B3LYP-D4/C-PCM gives the fourth intermediate in the aqueous cleavage of the Ge-N bond of GeF3-NHGe(OH)3 (a cluster model of the oxidised surface of a nitride of Ge) by acid hydrolysis with H3O⁺ (3 further explicit waters, etchant at 1 mol/L, associative path; at this point: adduct) a Ge–N distance to the leaving group of 2.027 angstrom.